DFT results

compound & space group & method & result \\
\hline
TaNbPt4Al6 & I4/mmm & r²SCAN & calculated density 11.03 g cm⁻³; average distance from each atom to its closest neighbor 2.601 angstrom; lattice parameter a 4.043 angstrom; cell parameter along the c axis 22.39 angstrom; average nearest-neighbor distance at the 8-coordinate Pt site 2.692 angstrom \\
orthorhombic Al2 O8 P1 Ta1 & Cmmm & r²SCAN & calculated density 5.971 g cm⁻³; average distance from each atom to its closest neighbor 1.798 angstrom; lattice parameter a 6.122 angstrom; b 6.239 angstrom; cell parameter along the c axis 5.735 angstrom; average nearest-neighbor distance at the 6-coordinate Ta site 1.969 angstrom \\